First-principles data

According to LDA, Ba4C3F (Pm-3m) (constrained to the Ba4O3F lattice) has a DOS within ~0.2 eV of EF of 1.186 states/eV per atom.

According to rSCAN, TiRh3 (Pm-3m) (+3% uniaxial strain along [001]) has a DOS within ~0.2 eV of EF of 0.903 states/eV per atom, a mean magnitude of the group velocity on the Fermi surface of 4.136 10⁵ m/s, a strain energy per atom of 9.802 meV per atom and a uniaxial stress σ (positive in tension) of 7.590 GPa.

At the PBEsol level, TiPtCu4 (F-43m) (+3% shear strain between [110] and [001]) shows a DOS within ~0.2 eV of EF of 0.403 states/eV per atom, a strain energy per atom of 2.488 meV per atom and a stress in shear of 2.226 GPa.

According to r²SCAN+SOC, Cu3UO4 (I4/mmm) (remark: doubtful) has a DOS within ~0.2 eV of EF of 0.180 states/eV per atom.

At the HSE06 level, CrB-type vanadium monoboride shows a DOS within ~0.2 eV of EF of 0.222 states/eV per atom and a mean magnitude of the group velocity on the Fermi surface of 4.708 10⁵ m/s.

According to LDA, Co3Ga2Ge (Cmmm) (+3.6% [100]/[001] shear strain) has a DOS within ~0.2 eV of EF of 0.675 states/eV per atom, a spin polarization near the Fermi level of 21.14 % and a largest atomic spin magnetic moment of 0.400 μ_B.

According to PBEsol, Ag2CdVS2Te2 (Fmm2) has a DOS within ~0.2 eV of EF of 0.364 states/eV per atom, a spin polarization near the Fermi level of 90.08 % and a largest atomic spin magnetic moment of 1.020 μ_B.

According to r2SCAN, Co2NiCdN (P4/mmm) has a DOS within ~0.2 eV of EF of 0.426 states/eV per atom, a spin polarization near the Fermi level of -67.46 % and a largest atomic spin magnetic moment of 1.441 μ_B.